First-principles data

Crystal & Case & Theory & Remark & ΔE vs. wurtzite film [meV per formula unit] \\
\hline
layered hexagonal phase of AlN containing magnesium at 8.33% and silicon at 8.33% of the cation sites, constrained to stay flat & clamped to the wurtzite phase's (0001) plane at -2% biaxial strain, one quasi-random Al40Mg4Si4N48 cell & HSE06 on r2SCAN+rVV10 geometries & not checked against measurements & 577.1 \\
AlN:Hf with compensating cation vacancies, layered hexagonal with the layers fixed flat, cation-site fractions 6.25% Hf and 2.08% vacant & clamped to the wurtzite phase's (0001) plane at 0% biaxial strain, one quasi-random Al44Hf3N48 cell & PBEsol & not checked against measurements & 316.8 \\
layered hexagonal (held flat) AlN with O on 6.25% of the anion sites and compensating vacancies on 2.08% of the cation sites & clamped to the wurtzite phase's (0001) plane at -3% biaxial strain, Al47N45O3 cell & r2SCAN & not checked against measurements & 655.1 \\
layered hexagonal (held flat) AlN with Mg on 8.33% of the cation sites and Hf on 8.33% of the cation sites & clamped to the wurtzite phase's (0001) plane at +3% biaxial strain, one quasi-random Al40Mg4Hf4N48 cell & LDA & not checked against measurements & 101.9 \\
layered hexagonal phase of AlN containing magnesium at 16.7% and titanium at 16.7% of the cation sites, constrained to stay flat & clamped to the wurtzite phase's (0001) plane at -3% biaxial strain, one quasi-random Al32Mg8Ti8N48 cell & r2SCAN+rVV10 & not checked against measurements & 499.2 \\
layered hexagonal phase of GaN containing magnesium at 8.33% and zirconium at 8.33% of the cation sites, constrained to stay flat & clamped to the wurtzite phase's (0001) plane at +2% biaxial strain, one quasi-random Ga40Mg4Zr4N48 cell & HSE06 on r2SCAN+rVV10 geometries & not checked against measurements & 345.4 \\
layered hexagonal phase of AlN containing calcium at 8.33% and zirconium at 8.33% of the cation sites, constrained to stay flat & clamped to the wurtzite phase's (0001) plane at +1% biaxial strain, one quasi-random Al40Ca4Zr4N48 cell & PBEsol & not checked against measurements & 255.8 \\